When a surface Zr atom (bonded to 6 O, and to Br of the adsorbate; 1.7 Å below the adsorbate-free surface's top heavy atom) beside reacted HBr (split into Br (on Zr) and H (on O)) on hydroxylated monoclinic ZrO2(-111), with 4.5 bridging OH per nm² (coverage 0.75 per nm²) is calculated with PBEsol ΔSCF on r2SCAN+rVV10 geometries (remark: its lab check passed, but had no case like this; other products may be lower; less sure for a transition metal in a compound), the Zr 3d5/2 BE shift from the substrate signal is 0.09 eV.